First-principles data

PBEsol gives orthorhombic Ga₄Zr₃ [Immm] (+1% biaxial strain in the (001) plane, other dimensions held) an average DOS within approximately ±0.2 eV of the Fermi level of 0.483 states/eV per atom, a ΔE vs. the undeformed cell of 2.842 meV/atom and a mean in-plane normal stress in the tension-positive convention of 2.722 GPa.